Simulation summary

Task: estimate the r2SCAN meta-GGA result for ScPtGaGe [Amm2].
Answer: interband part of Im ε(ω) at a photon energy of 3 eV 16 and interband part of Im ε(ω) at a photon energy of 5 eV 9.9

Q: What does r²SCAN shifted to the HSE06 gap + spin-orbit coupling give for Bi2CuPaS6 [R3]?
A: The calculated onset–gap separation (E_onset − E_gap) is 0.04 eV, the E_onset (direct absorption, α = 10/μm) is 1.99 eV, the direct optical absorption coefficient α at λ = 589 nm is 14 per μm and the maximum theoretical PV efficiency for a 0.5-micrometer-thick absorber (direct absorption only) is 26.1 %.

Q: What does HSE06 hybrid DFT give for Na4P2Se6 [C2/m]?
A: The calculated direct gap Eg^dir is 3.02 eV and the calculated band-gap energy (incl. SOC) is 2.73 eV.

Task: estimate the r2SCAN meta-GGA result for DyMg [Pm-3m].
Answer: lightness (L*) 79, a* value 3, colour coordinate b* -2 and CIELAB chroma 3

Q: What does r2SCAN meta-GGA give for Y2ZrIr3 [P-3m1]?
A: The formation energy is -0.9 eV atom⁻¹.

Q: What does r2SCAN meta-GGA give for Tb4RhCd [F-43m]?
A: The average Bader volume of Tb is 23.2 Å^3, the average Bader volume of Rh is 31.1 Å^3 and the average Bader volume of Cd is 32.0 Å^3.

Task: estimate the GW (G₀W₀@r²SCAN) result for Ca(OH)2 [P-3m1].
Answer: calculated energy band gap 7.6 eV

Task: estimate the HSE06 hybrid DFT result for AmI3O9 [P21/c].
Answer: calculated energy band gap 3.4 eV

Q: What does r2SCAN meta-GGA give for La2Ni4Ga3Sn [P-4m2]?
A: The formation energy is -0.6 eV atom⁻¹.

Q: What does HSE06 hybrid DFT give for YAl3C3 [P63/mmc]?
A: The calculated direct gap Eg^dir is 1.71 eV and the calculated band-gap energy (incl. SOC) is 0.60 eV.

Q: What does r2SCAN meta-GGA give for Sr2SnO(PO4)2 [C2/c]?
A: The mean atomic volume is 13 Å3/atom.

Task: estimate the r²SCAN shifted to the HSE06 gap result for PbNp2O8 [C2/m].
Answer: calculated onset–gap separation (E_onset − E_gap) 0.24 eV, E_onset (direct absorption, α = 10/μm) 2.79 eV, direct optical absorption coefficient α at λ = 589 nm 0.00 per μm and maximum theoretical PV efficiency for a 0.5-micrometer-thick absorber (direct absorption only) 14.1 %

Q: What does r²SCAN+U+rVV10 give for RbTl2CuBr5 [I4cm]?
A: The Cu–Br nearest-neighbor distance is 2.37 angstrom, the Tl–Br nearest-neighbor distance is 3.16 angstrom and the Rb–Br nearest-neighbor distance is 3.60 angstrom.

Q: What does r2SCAN meta-GGA give for Ni2Ir [I4/mmm]?
A: The formation energy is 0.1 eV atom⁻¹.

In the lab, P5N5Br10 (Pnma) shows a refractive index of 1.742 (single crystal, middle principal value).
Q: What does r²SCAN+rVV10 shifted to the HSE06 gap give for P5N5Br10 [P-1]?
A: The n∞ is 1.86, the high-frequency dielectric constant is 3.47, the refractive index at 589 nm is 1.91, the static electronic birefringence is 0.111, the birefringence at 589 nm is 0.122 and the Vd is 29.

Task: estimate the r²SCAN+rVV10 result for Ca3Y3MgTe8 [R-3m].
Answer: Mg–Te nearest-neighbor distance 3.03 angstrom, Y–Te nearest-neighbor distance 3.07 angstrom and Ca–Te nearest-neighbor distance 3.12 angstrom